Calculated properties

With r2SCAN+rVV10, we obtain for ScAsF₈ (P4₂/m) a ΔE_f of -3.05 eV per atom. Calculations on Sr₅B₂C₄ (P4/m) with HSE06 yield a calculated electronic band gap of 0.00 eV. Calculations on InCoV₄CaSi (Pmma) with r²SCAN yield a max. atomic moment of 1.25 μ_B, a μ_0M of 0.01 T and an abs(P(E_F)) of 5 %. With r²SCAN, we obtain for Al₈Ga₆ZnIrSc₁₆ (Fm3̄m) a K_0 of 85 GPa. With r2SCAN+rVV10, we obtain for WRuO₄N (Cmmm) a ΔE_f of -1.31 eV per atom. With r²SCAN, we obtain for IrAcBaLiO₆ (F4̄3m) a ΔE_f of -2.35 eV per atom. Calculations on NbMg₂N₃ (P4₂/mnm) with r²SCAN yield an ion-clamped dielectric constant (r²SCAN) of 4.29. With r2SCAN+rVV10, we obtain for BiLaSbO₆ (P2₁/c) a ΔE_f of -2.14 eV per atom. Calculations on TaCN₃ (C2/m) with r2SCAN+rVV10 yield a mean atomic volume of 13.3 Å³/atom. With diffusion Monte Carlo on cohesion (with LDA's fixed nodes), we obtain for AlLiB₄C₄ (C2/m) a DMC atomization energy per atom of 6.14 eV per atom. With r2SCAN+rVV10, we obtain for Pt₃CTe (I4/mmm) a mean atomic volume of 17.2 Å³/atom. Calculations on YRhB₂O₆ (R3̄) with r²SCAN yield a calculated smallest direct gap of 2.41 eV. Calculations on GeAt₂(011̄2) (P3̄m1) with r2SCAN+rVV10 yield a surface formation energy of 0.22 J/m². Calculations on YBiHfO5 (P21/c) with r2SCAN+rVV10 yield a calculated smallest direct gap of 2.31 eV. Calculations on Ti₂Sb (I4/mmm) with r²SCAN yield a mean atomic volume of 18.9 Å³/atom. With r²SCAN, we obtain for HfZn₂O₄ (Cc) a density ρ of 7.34 g cm⁻³, an energy above the convex hull of competing phases of 52 meV per atom and a cohesive energy (E_coh) of 5.46 eV per atom. Calculations on BeMn3O4 (Pmn21) with r2SCAN+U yield a mean atomic volume of 11.3 Å³/atom. With r²SCAN, we obtain for AlSeF7 (P3) a density ρ of 2.79 g cm⁻³, an energy above the convex hull of competing phases of 94 meV per atom and a cohesive energy (E_coh) of 3.99 eV per atom. Calculations on Ba3SrO3 (P-1) with r²SCAN yield a calculated electronic band gap of 0.00 eV. Calculations on WB2O5 (P21/c) with r2SCAN+U yield a max. atomic moment of 0.97 μ_B, a μ_0M of 0.00 T and an energy change from FM to the most stable non-FM ordering of -1 meV per magnetic atom. With r2SCAN+U, we obtain for NiCu₃O₅ (P1) a ΔE_f of -0.82 eV per atom. With r²SCAN, we obtain for Y2Fe3Ru (R-3m) a calculated electronic band gap of 0.00 eV. Calculations on Ga3TiO6 (Cmcm) with r2SCAN+U yield a ΔE_f of -2.43 eV per atom. Calculations on RhFe₃O₆(401̄) (Cm) with r2SCAN+U (remark: may be polar) yield a surface formation energy of 1.15 J/m².